First-principles data

## MnFe₇Pt₃Ni₃ (P4mm, No. 99)
SevenNet-0 (machine-learned potential) results
remark: doubtful: the cell is unstable against strain in DFT
C44: 85.13 GPa
ν (Hill average): 0.345

## Ag₂CuSbTe₄ (I4̄2m, No. 121)
SevenNet-l3i5 (machine-learned potential) results
C44: 13.28 GPa
ν (Hill average): 0.380
longitudinal acoustic velocity (polycrystalline average): 2.868 km s⁻¹
polycrystalline transverse sound velocity: 1.260 km s⁻¹
θD^el: 132.9 K

## BaPtPdAl₂ (Cmme, No. 67)
MACE-MPA-0 (machine-learned potential) results
C44: 36.18 GPa
ν (Hill average): 0.329
longitudinal acoustic velocity (polycrystalline average): 3.777 km s⁻¹
polycrystalline transverse sound velocity: 1.906 km s⁻¹
θD^el: 228.4 K

## Ti₄Ga₅Sn (P4/m, No. 83)
MACE-MPA-0 (machine-learned potential) results
C44: 72.25 GPa
ν (Hill average): 0.260
longitudinal acoustic velocity (polycrystalline average): 5.146 km s⁻¹
polycrystalline transverse sound velocity: 2.930 km s⁻¹
θD^el: 380.8 K

## Pb₂SnSTe₂ (P3̄m1, No. 164)
DFT (PBEsol) results
C44: 47.91 GPa
ν (Hill average): 0.254
longitudinal acoustic velocity (polycrystalline average): 3.423 km s⁻¹
polycrystalline transverse sound velocity: 1.967 km s⁻¹
θD^el: 209.4 K

## Co₃Ni₃Cu (R3m, No. 160)
EAM (force field) results
C44: 61.76 GPa
ν (Hill average): 0.313

## HfPdSi (P6̄2m, No. 189)
PET-OMat-S (machine-learned potential) results
C44: 96.27 GPa
ν (Hill average): 0.305
longitudinal acoustic velocity (polycrystalline average): 4.919 km s⁻¹
polycrystalline transverse sound velocity: 2.604 km s⁻¹
θD^el: 341.3 K

## Ti₄CoAg (P4/mmm, No. 123)
MACE-MPA-0 (machine-learned potential) results
C44: 73.13 GPa
ν (Hill average): 0.335
longitudinal acoustic velocity (polycrystalline average): 5.825 km s⁻¹
polycrystalline transverse sound velocity: 2.900 km s⁻¹
θD^el: 385.8 K

## Hf₂Ta₄NbC₇ (I4mm, No. 107)
PET-MAD-S 1.6 (machine-learned potential) results
C44: 105.7 GPa
ν (Hill average): 0.240

## TiVWFe9 (R3m)
PET-OMat-S (machine-learned potential) results
C44: 44.30 GPa
frequency of the highest optical mode at Γ in the computed cell: 316.1 cm^-1
ν (Hill average): 0.358
longitudinal acoustic velocity (polycrystalline average): 4.499 km s⁻¹
polycrystalline transverse sound velocity: 2.114 km s⁻¹
θD^el: 314.0 K

## VNi₆Ge₆ (P6/mmm, No. 191)
PET-OMat-S (machine-learned potential) results
C44: 64.33 GPa
ν (Hill average): 0.330
longitudinal acoustic velocity (polycrystalline average): 5.192 km s⁻¹
polycrystalline transverse sound velocity: 2.615 km s⁻¹
θD^el: 369.5 K

## Hf₅Ru₄In (P4/mmm, No. 123)
PET-OMat-S (machine-learned potential) results
C44: 57.60 GPa
ν (Hill average): 0.302
longitudinal acoustic velocity (polycrystalline average): 4.218 km s⁻¹
polycrystalline transverse sound velocity: 2.247 km s⁻¹
θD^el: 284.2 K